Computed values

Calculations on Zn2SeS in P-4m2 with AMSET without the carriers' screening of phonons (r2SCAN's bands fitted to HSE06's, with spin-orbit coupling) yield a p-type carrier mobility at 600 K computed with AMSET of 12 cm2/V·s, a (S²σ)_max for hole doping (AMSET, T = 600 K) of 12.0 μW/(cm K²), a p-type Seebeck coefficient S (10¹⁹ cm⁻³, 600 K, AMSET) of 416 uV/K, a figure of merit zT at 600 K and optimal hole doping, using an assumed value of κl of 0.44, a second-best-axis μp at 600 K computed with AMSET of 13 cm2/V·s and a 1/τ_POP (holes, pure crystal, 600 K) of 169.3 per ps.
Calculations on the (2 1 0) surface of A15 Mo3Ir with DFT (PBEsol) yield a specific surface energy of 3.15 J/m^2.
With r2SCAN0, we obtain for double perovskite Ba2ErNbO6 a density of 7.13 g cm⁻³ and a ΔE vs. competing phases of -81 meV/atom.
With r2SCAN+rVV10, we obtain for the (0 1 0) surface of CoPd2Te2 in Ibam (spin-restricted) an E_vac − EF of 4.57 eV.
With r2SCAN meta-GGA, we obtain for LaNi4P3 in P4/mmm a ρ(300 K) of 41.3 micro-ohm cm.
With phonons at Γ and the response to a field (r2SCAN+rVV10), we obtain for KNO3 phase II (temperature: 300, bands: hse06, carriers: holes, doping: 19) a zero-frequency dielectric constant ε(0) given to AMSET of 4.0 and an effective polar optical phonon energy of 28 meV.
Calculations on Ag2Ga2Se3S in C2 with r2SCAN's bands fitted to HSE06's (with spin-orbit coupling) yield an energy gap Eg of the band structure used, at the HSE06+SOC level of 1.56 eV.
Calculations on Ni5Zn2Sb in Cmmm with r2SCAN meta-GGA yield a density of 9.23 g cm⁻³, a ΔE vs. competing phases of 68 meV/atom, a cohesive energy per atom of 3.72 eV per atom and a DOS at EF of 0.65 per eV per atom.